Within ωB97X-D3(BJ), gaseous Zn(SMe)2 (name: bis(methanethiolato)zinc) is found to have a centre-to-ligand Zn–S distance of 2.153 angstrom and a S–Zn–S valence angle of 180 °. gaseous Zn(SH)2 was studied in PBE0-D3(BJ), where its distance from the central Zn to the ligand S atom equals 2.144 angstrom, its IAO net atomic charge on the central zinc atom equals 1.21 e and its q_Bader(Zn), central atom equals 0.87 e.